First-principles data

Crystal  Symmetry  System  Functional  Remark  Result
Hf4Te5S3  Cm  -  r2SCAN+D3(BJ)  -  S–neighbour distance averaged over the 3 closest atoms 2.553 Å; Te–neighbour distance averaged over the 3 closest atoms 2.876 Å
Ra2AuO3  -  (001) film, about 13 Å thick (on the ordered crystal's own axes), with Ca for the outermost Ra  HSE  -  electronic DOS in a window of about ±0.2 eV centered on the Fermi energy 0.059 states/eV per atom
Ir4AgRh2  Amm2  -  HSE  -  electronic DOS in a window of about ±0.4 eV centered on the Fermi energy 0.842 states/eV per atom
La6SnBi  P4/mmm  substitutional Ga on the Sn site (Ga(Sn)), 1 in 4  r²SCAN  -  substitutional energy 1.03 eV
Au3Ag4In2  C2/m  (001) facet, 8.2 Å film  GGA-PBEsol  -  WF 4.68 eV
Pt3Cu2Al10  C2/m  neutral antisite Al on the Pt sublattice (Al(Pt)) (site 1 of 2), 45-atom cell, from the pure elements  BEEF-vdW  doubtful: it includes the strain energy of another functional's geometry  E_f 2.76 eV
Sn8Ge7Si  P1  P substituting for Ge (site 6 of 7), 1 in 14  r²SCAN  -  electronic DOS in a window of about ±0.4 eV centered on the Fermi energy 0.140 states/eV per atom
MgHg3S2Te2  Cm  -  r2SCAN+D3(BJ)  -  volume per atom 29.5 Å³/atom
NiAu2Zn  P4mm  -  GGA-PBEsol  -  calculated electronic band gap 0.00 eV
Pu2Ni2Sn  P4/mbm  (100) surface, 10.5 Å film  GGA-PBEsol  not the ground state  WF 3.03 eV
Sc4CoSb  C2/c  (010) surface, 12.2 Å film  r²SCAN  -  WF 3.39 eV
TiCoSn  Pnma  Pb substituting for Sn, 1 in 8  GGA-PBEsol  -  substitutional energy 0.90 eV
Co3Pt2Al  -  (110) film, about 8 Å thick ({110} on the underlying tetragonal axes), with Cu for the outermost Al  GGA-PBEsol  -  electronic DOS in a window of about ±0.2 eV centered on the Fermi energy 1.395 states/eV per atom; spin polarization P close to the Fermi level -61.61 %; maximum site-projected spin moment 2.007 Bohr magnetons
Ti3AgCu4  Pmm2  substitutional Au on the Ag site (Au(Ag)), 1 in 4  r2SCAN+rVV10  -  substitutional energy -0.83 eV
Zr4NiGa  P4/mcc  -  r2SCAN-L  -  electronic DOS in a window of about ±0.4 eV centered on the Fermi energy 1.248 states/eV per atom
LaTaO4  Cmc21  Cd substituting for Ta, 1 in 4  r²SCAN  -  calculated maximum gap around the Fermi energy 2.791 eV; calculated HOMO-LUMO energy gap ΔE_HL 0.530 eV